| formula | theory | remark | static relative permittivity |
|---|---|---|---|
| non-crystalline Hf-Al-Nb-Si-O (cation ratio Hf:Al:Nb:Si = 54:21:16:9) | r²SCAN | a learned potential made the glass | 15.4 |